Computed values

Within vdW-DF3-opt1, Bi substituting for Ag (3-fold site) in Ag5Pb2O6 (P-31m) (1 in 10) is found to have an electronic density of states near the Fermi level (within about 0.4 eV) of 0.246 states/eV per atom. Within PBEsol, a neutral Hf vacancy (next to 10 Hf and 3 Te) in Hf3Te (P1) (32-atom cell) is found to have an electronic density of states near the Fermi level (within about 0.4 eV) of 0.737 states/eV per atom. MgPt2Al (P4/mmm) was studied in HSE06, where its electronic density of states near the Fermi level (within about 0.4 eV) equals 0.223 states/eV per atom. Within PBEsol, Fe4NiInGa (Cm) is found to have an electronic density of states near the Fermi level (within about 0.4 eV) of 0.591 states/eV per atom, a degree of spin polarisation around E_F of -6.09 %, a largest atomic spin magnetic moment of 2.328 Bohr magnetons and a mixing energy relative to Fe4NiGa2 and Fe4NiIn2 in the R-3m structure of 18.00 meV/atom. Within HSE06, a W dopant on a Pd site in C11b Ti2Pd (1-in-9 replacement) is found to have an electronic density of states near the Fermi level (within about 0.4 eV) of 0.526 states/eV per atom. Ti2MoBi (P4/mmm) was studied in TM, where its electronic density of states near the Fermi level (within about 0.4 eV) equals 0.736 states/eV per atom. Within LDA, a neutral Al-site vacancy in Hf2RhAl3 (R-3m, #166) (24 atoms per supercell) is found to have an electronic density of states near the Fermi level (within about 0.4 eV) of 0.813 states/eV per atom. An As dopant on a Si site (4-fold site) in CoNi2Si6 (C2/m, #12) (1-in-24 replacement) was studied in r2SCAN (remark: doubtful: the k-mesh, or the interpolation on it, may be too coarse), where its electronic density of states near the Fermi level (within about 0.4 eV) equals 0.193 states/eV per atom. Neutral antisite Rh on the Co sublattice in RhCoZnGa (F-43m, #216) (32 atoms per supercell) was studied in HSE06, where its electronic density of states near the Fermi level (within about 0.4 eV) equals 0.287 states/eV per atom. A neutral Mo vacancy (site 3 of 3) in NbMo3S2Se6 (P3m1) (36-atom cell) was studied in rev-vdW-DF2, where its electronic density of states near the Fermi level (within about 0.4 eV) equals 0.446 states/eV per atom. Within HISS, a neutral Cu-on-Ru antisite in RuCu3Zn4 (P4/mmm) (32-atom cell) is found to have an electronic density of states near the Fermi level (within about 0.4 eV) of 0.241 states/eV per atom. Neutral antisite Ni on the Co sublattice (next to 5 Si and 3 Ti) in TiCo2NiSi5 (P3m1, #156) (36 atoms per supercell) was studied in HSE06, where its electronic density of states near the Fermi level (within about 0.4 eV) equals 0.264 states/eV per atom. A neutral Ca-site vacancy (next to 2 Au, 6 Ca and 6 Pt) in Ca6Pt5Au (Immm, #71) (24 atoms per supercell) was studied in BEEF-vdW, where its electronic density of states near the Fermi level (within about 0.4 eV) equals 0.312 states/eV per atom. A neutral N-site vacancy (site 2 of 3) in Zr5TiN6 (P-3m1, #164) (36 atoms per supercell) was studied in r2SCAN, where its electronic density of states near the Fermi level (within about 0.4 eV) equals 0.357 states/eV per atom. A neutral Cr-site vacancy in TaWCr4 (F-43m, #216) (24 atoms per supercell) was studied in HSE06, where its electronic density of states near the Fermi level (within about 0.4 eV) equals 0.645 states/eV per atom. A neutral Se self-interstitial in HfPt4Se10 (P-3m1, #164) (45 atoms per supercell) was studied in HSE06+D3(BJ), where its electronic density of states near the Fermi level (within about 0.4 eV) equals 0.114 states/eV per atom.